PET-OMat-S (machine-learned potential) gives RbYTe2 (R-3m) an E_f of -1.4 eV/atom.
r²SCAN predicts that MgY3N (Pm-3m) (+3% biaxial strain in the (001) plane) has a min. optical phonon freq. at Γ (imag. as negative) of 114.6 cm^-1.
PET-OMat-S (machine-learned potential) gives TaMoVCrC2 (P4mm) (-1% uniaxial strain along [110]) (remark: without LO-TO splitting) a highest-frequency Γ mode without LO–TO splitting of 650 cm^-1.
GGA-PBEsol gives AgCuHgSiS4 (I-4) an elastic Debye temperature θD of 254.3 K.